Calculated properties

At the DFT (r2SCAN) level, a neutral Sr interstitial in K2SrZn2S4 (space group C2/m) (27-atom cell) shows a largest shift of a host atom of 2.946 Å. According to DFT (PBEsol), a (010) film of Ag5Cu (about 8 Å thick ({11-20} on the underlying hexagonal axes), with Au for the outermost Ag) has a work function of 4.94 eV. According to DFT (PBEsol), ruthenium at the iridium position in AlIrF₆ (space group R-3, no. 148) (1 in every 4 substituted) has a net spin moment of the cell of 1 μB and a largest spin moment on one atom of 0.692 μB. According to hybrid DFT (HSE06), Zr2CoRuSi2 (space group C2/m) (remark: doubtful: it includes the strain energy of another functional's geometry) has an energy of mixing from ZrCoSi and ZrRuSi in the Cmcm structure of -11.21 meV/atom. According to DFT (r2SCAN), the (100) surface of Pd8SbP2 (space group C2/m) (10.6 Å film) (remark: doubtful) has a density of states within about 0.2 eV of the Fermi level of 0.368 states/eV per atom. At the HSEsol level, a (110) film of ThAu2In (about 12 Å thick) shows a theoretical band gap of 0.00 eV. According to DFT (r2SCAN), Cu₅CsSe₃(100) surface (space group Pmma, no. 51) (film thickness 19.8 Å) has a mean distance to the nearest neighbour of 2.517 Å, a distance between the film's outermost nuclei of 19.35 Å and a shortest distance between two atoms of 2.254 Å. According to PET-OMAD-S (machine-learned potential), Mg2CdHgTe4 (space group P3m1) has a volume of 33.9 Å³ per atom.